According to PET-OMat-S (machine-learned potential), CaZn5Te6 (P-31m) (remark: doubtful: the cell and its end members may not have kept one structure) has an enthalpy of mixing ΔH_mix from the P63/mmc end members CaTe and ZnTe of 39.58 meV atom⁻¹.
According to PBEsol, calcium zinc telluride (Ca2ZnTe3) (P6_322) (remark: doubtful: the cell and its end members may not have kept one structure) has an enthalpy of mixing ΔH_mix from the P63/mmc end members CaTe and ZnTe of 88.03 meV atom⁻¹.